formula, theory, Hf-N distance in the transition state (breaking bond) [Å], magnitude of the transition state's imaginary frequency (rigid slab) [cm-1], net Bader charge on the adsorbate in the transition state [e], zero-point correction to the forward barrier [eV]
dissociation step *Hf(NH3)F4 → *HfF4 + *NH3 on the (100) facet of HfN terminated by both Hf and N, rev-vdW-DF2, 3.41, 134, -0.91, -0.05